1. NiWO4 (space group P-1): r2SCAN+U shear elastic modulus 53 GPa, E-modulus 140 GPa